First-principles data

HfZrO4 (space group I41/a), neutral O vacancy, 24-atom cell, from the pure elements by PBEsol -> E_f 6.08 eV
InVC2 (space group No. 160) by PBEsol -> Debye temperature ΘD from the average sound velocity 398.9 K
Nb2VN3 (space group P-6m2) by vdW-DF-C09 -> mean density of states in a window of roughly ±0.4 eV centred on EF 0.173 states/eV per atom
ordered In0.5Ga0.5S0.5Se0.5 (space group No. 160), two-dimensional crystal, 1L by PBE+D3(BJ) -> cleavage energy Ecl 0.30 J m⁻²